DFT results

HSE06 predicts that monoclinic AgSbBr₄ (space group P2/m, #10) has a calculated smallest valence-to-conduction band separation at the same k-point of 2.24 eV. PBE predicts that tetragonal Zr₂Ta₇S (space group P4/nmm, #129) (non-spin-polarized) has a density of 13.04 g/cm³, a cohesive energy of the solid of 7.51 eV per atom and a density of states at the Fermi energy of 1.20 per eV per atom.